A Zn atom (bonded to 4 O; 3.49 Å from the defect) at an O vacancy holding two H (charge 0; as two H on metals; the missing O was bonded to 1 Ga and 3 Zn; nearest metals Zn at 1.6 Å, Ga at 2.0 Å, Zn at 2.2 Å, Zn at 2.3 Å and Ga at 3.3 Å) in amorphous Ga-Zn oxide (Ga:Zn = 1:5) was studied in HSE06 on r2SCAN geometries (remark: such values missed their lab check; a learned potential made the glass), where its ⁶⁷Zn quadrupolar coupling constant C_Q equals 21.2 MHz.

Within HSE06 on r2SCAN geometries, a Zn atom (bonded to 4 O; 3.98 Å from the defect) at an O vacancy (charge +2; the missing O was bonded to 4 Zn; nearest metals Zn at 2.0 Å, Zn at 2.1 Å, Zn at 2.3 Å, Zn at 2.5 Å and Zn at 3.5 Å) in amorphous In-Zn oxide (In:Zn = 1:2) (remark: such values missed their lab check; a learned potential made the glass; includes a lasting rearrangement of the glass; the sign means little, as η is near 1) is found to have a ⁶⁷Zn quadrupolar coupling constant C_Q of 17.9 MHz.